DFT results

compound	space group	system	functional	remark	result
MgScInAl	Pmmm, no. 47	-	DFT-HSE06	-	density of states N(E) averaged over approximately EF ± 0.2 eV 0.254 states/eV per atom; avg. Fermi velocity vF 8.724 10⁵ m/s; VRH shear modulus G 54.09 GPa; polycrystalline Young's modulus (Hill) 128.6 GPa; Poisson's ratio (Hill) 0.189; isotropic aggregate VP 5.710 km/s
Ti₄N	Cmmm, no. 65	-	DFT-HSE06	-	density of states N(E) averaged over approximately EF ± 0.2 eV 0.300 states/eV per atom
Cu2Al7	P-31m	-	DFT-r2SCAN	doubtful	density of states N(E) averaged over approximately EF ± 0.2 eV 0.307 states/eV per atom
V₄CN₃	P2/m, no. 10	cell parameters taken from Nb₄CN₃	r2SCAN+SOC	-	density of states N(E) averaged over approximately EF ± 0.2 eV 0.718 states/eV per atom
CaMgPd₂Al₂	P-3m1, no. 164	-	GAM	doubtful: it relaxed to a cell whose proportions differ from the given one's by over 8%	density of states N(E) averaged over approximately EF ± 0.2 eV 0.248 states/eV per atom
HfTaV	Imma	-	DFT-r2SCAN	-	density of states N(E) averaged over approximately EF ± 0.2 eV 2.073 states/eV per atom; direction-averaged ωp 3.630 eV; orientation-averaged ρλ product 7.936 10⁻¹⁶ Ω m²
CaMgGa3	I-4m2	-	DFT-PBEsol	-	density of states N(E) averaged over approximately EF ± 0.2 eV 0.241 states/eV per atom; VRH shear modulus G 38.12 GPa; polycrystalline Young's modulus (Hill) 92.52 GPa; elastic modulus C11 93.83 GPa; elastic modulus C12 39.44 GPa; elastic modulus C13 24.11 GPa
silver hydride	P6₃/mmc, no. 194	-	DFT-HSE06	-	density of states N(E) averaged over approximately EF ± 0.2 eV 0.079 states/eV per atom
La₃FeSb	P4mm, no. 99	-	OFR2	-	density of states N(E) averaged over approximately EF ± 0.2 eV 0.812 states/eV per atom
L12 PtCo₃	-	-	DFT-r2SCAN	-	density of states N(E) averaged over approximately EF ± 0.2 eV 0.681 states/eV per atom; avg. Fermi velocity vF 4.158 10⁵ m/s; spin polarisation near the Fermi level -73.69 %; maximum spin magnetic moment on a single atom 2.080 μ_B
ZnTlF₆	P-1, no. 2	cell parameters taken from HgTlF₆	HSE06+D3(BJ)	-	density of states N(E) averaged over approximately EF ± 0.2 eV 0.415 states/eV per atom
ZrCuAl	P6₃/mmc, no. 194	cell parameters taken from TiCuAl	DFT-PBEsol	-	density of states N(E) averaged over approximately EF ± 0.2 eV 0.690 states/eV per atom; direction-averaged ωp 5.345 eV; ωp (basal plane) 3.154 eV; Drude ħω_p (c-axis component) 8.111 eV; orientation-averaged ρλ product 8.378 10⁻¹⁶ Ω m²; basal-plane ρλ 22.00 10⁻¹⁶ Ω m²